Calculated properties

At the r²SCAN level, P42/mnm SnO2 with [W_Sn] = 1.1×10²¹ cm⁻³ (4.17% of Sn sites) (neutral dopants in a periodic supercell, undoped r2SCAN lattice parameters, without SOC) (remark: not checked against measurements; dopant states pin the Fermi level, so the carrier count is an estimate) shows a mean energy of the third-lowest majority-spin W d level in the conduction band (above the valence band edge) of 3.48 eV, a bottom of the third-lowest majority-spin W d level in the conduction band (above the valence band edge) of 3.46 eV, a top of the third-lowest majority-spin W d level in the conduction band (above the valence band edge) of 3.51 eV, a filling of the third-lowest majority-spin W d level in the conduction band of 0.0 % and a share on W of the third-lowest majority-spin W d level in the conduction band of 72 %.